r2SCAN meta-GGA gives Mg2ZnO3 (Cc) an O a-axis RMS displacement at 298 K of 0.079 Å, a b-axis RMS displacement of O at 298 K of 0.079 Å and an O c-axis RMS displacement at 298 K of 0.079 Å. r2SCAN meta-GGA predicts that CaIrAl2 (Cmcm) has an Ir NQCC (absolute value) of 318 MHz and a highest zero-field quadrupole resonance frequency of the Ir nuclei of 160 MHz. r2SCAN meta-GGA gives the Mössbauer signal from 197Au nuclei in La2Pt2Au (P4/mbm) a ΔEQ(Au) of 2.34 mm/s, a gold electric field gradient (Vzz) of 22.1 ×10²¹ V/m² and an Au quadrupolar asymmetry parameter ηQ of 0.00. r2SCAN+rVV10 gives the Mössbauer signal from 197Au nuclei in Tl2Au2P2Se6 (C2/m) a ΔEQ(Au) of -4.76 mm/s, a gold electric field gradient (Vzz) of -44.7 ×10²¹ V/m² and an Au quadrupolar asymmetry parameter ηQ of 0.19. r2SCAN meta-GGA predicts that PtCuAu (Cmcm) has a gold electric field gradient (Vzz) of 8.00 ×10²¹ V/m², an Au quadrupolar asymmetry parameter ηQ of 0.66, an Au NQCC (absolute value) of 106 MHz and a highest zero-field quadrupole resonance frequency of the Au nuclei of 56.6 MHz. r2SCAN meta-GGA gives Ti2AuAl3 (P63/mmc) a gold electric field gradient (Vzz) of 3.76 ×10²¹ V/m² and an Au quadrupolar asymmetry parameter ηQ of 0.00. r2SCAN+rVV10 and r2SCAN gives YSbS3 (P21/m) an electron polaron mass of 1.2 m0. r2SCAN + spin-orbit coupling gives CaFeSi3 (I4mm) a magnetocrystalline anisotropy energy per unit volume of 0.15 MJ/m³ and a magnetocrystalline energy of 0.073 meV per magnetic atom. r2SCAN meta-GGA predicts that AgPd(SO4)2 (C2/m) (at 300 K) has a lattice thermal conductivity along the a axis of 1.3 W m⁻¹ K⁻¹, a lattice thermal conductivity along the b axis of 3.0 W m⁻¹ K⁻¹ and a phonon thermal conductivity parallel to c of 1.1 W m⁻¹ K⁻¹. DD-RSH-CAM predicts that V_S in RhSnS (P21/c) has a (0/2-) thermodynamic transition level above the valence band edge of 0.18 eV and a (0/2-) thermodynamic transition level below the conduction band edge of 0.13 eV. r2SCAN + spin-orbit coupling predicts that MgMnP (P4/nmm) has a magnetocrystalline anisotropy energy per unit volume of 0.20 MJ/m³ and a magnetocrystalline energy of 0.059 meV per magnetic atom. r2SCAN+U predicts that FrCuMnF6 (P-1) has a me* along [110] of 4.6 m0, an electron effective mass at 8° from [1−10] of 9.1 m0 and an electron effective mass at 8° from c* of 35 m0.